Computed values

Task: estimate the PBEsol ΔSCF on r2SCAN+rVV10 geometries result for a C atom (in C2H2; bonded to H and C, and to O of the surface) of reacted C2H2 (turned into C2H3O (with OH from the slab, on Si)) on (101) surface of α-cristobalite SiO2 with a single-silanol density of 4.9 nm⁻² (adsorbate coverage of 0.61 per nm²) (remark: not checked against measurements; other products may be lower).
Answer: core-level C 1s binding-energy shift (relative to C bonded to H and C in gaseous C2H2) 0.65 eV